First-principles data

inverse spinel Fe3O4 by BEEF-vdW (remark: the same as without the splitting, since it is a metal in BEEF-vdW) → highest phonon at Γ with LO-TO splitting 594 cm⁻¹
diamond (C) by r²SCAN-L (remark: the same as without the splitting, since it has no polar mode) → highest phonon at Γ with LO-TO splitting 1296 cm⁻¹; vs expt.: zone-centre LO phonon = 1335 cm⁻¹ (diamond)
rock salt EuS by BEEF-vdW (remark: the same as without the splitting, since it is a metal in BEEF-vdW) → highest phonon at Γ with LO-TO splitting 177 cm⁻¹; vs expt.: zone-centre LO phonon = 278 cm⁻¹ (cubic, 2 K, IR measurement)
InTe (space group Fm-3m, no. 225) by rev-vdW-DF2 (remark: the same as without the splitting, since it is a metal in rev-vdW-DF2) → highest phonon at Γ with LO-TO splitting 85.0 cm⁻¹